Computed values

At the DFT-r2SCAN level, a neutral native B interstitial (B_i) in Mg2Ni3B [R-3m] (24-atom supercell) shows a maximum change in position of a host atom of 0.797 angstrom.